Calculations on 4H-carborundum (space group P6_3mc, no. 186) with DFT-PBEsol yield an energy relative to the P3m1 phase of -0.13 meV atom⁻¹.